DFT results

reduced-density amorphous InGaZnO<sub>4</sub> (ρ = 4.75 g cm⁻³), O atom (of a hydroxyl; neighbours Zn at 2.09 Å (which has 4 O), Zn at 2.11 Å (4 O), In at 2.26 Å (6 O); H at 0.975 Å; 0.98 Å from the defect) at interstitial H (charge +1; as a hydroxyl; nearest metals Zn at 2.4 Å, In at 2.5 Å, Zn at 2.6 Å, Ga at 3.3 Å and Ga at 3.7 Å), 1 eV broadening, energy scale calibrated to ZnO's measured peak / LAK with a full core hole on r2SCAN geometries (remark: such values missed their lab check; a learned potential made the glass) / photon energy at which the O K-edge absorption cross section first reaches 0.25 Mb 533.39 eV / O K-edge XAS centroid (528–548 eV) 538.99 eV / 1st peak energy in O K-XANES (of 3 peaks) 535.5 eV / energy of the 2nd of 3 maxima in the oxygen K-edge X-ray absorption spectrum 536.8 eV / energy position of peak 3 of 3 in the O K-edge absorption spectrum 541.2 eV